Computed values

When Zr5Al2N8 [P-3m1] is calculated with r2SCAN, the theoretical density is 5.91 g/cm^3, the formation energy ΔEcp relative to the most competing phases is 100 meV atom⁻¹, the cohesion energy is 6.63 eV/atom and the N(EF) is 0.11 per eV per atom.